* CH4(ads) on surface-fluorinated α-phase Al2O3(0001) with 15.3 bridging F per 100 Å², molecular adsorbate, areal density 0.73 nm⁻²: r2SCAN+rVV10 deformation energy of the surface 0.00 eV, deformation energy of the adsorbate 0.00 eV, interaction energy of the deformed adsorbate and surface -0.11 eV, nonlocal dispersion term of the adsorption energy -0.08 eV, zero-point energy change on adsorption 0.02 eV, highest harmonic wavenumber of the adsorbate 3151 cm-1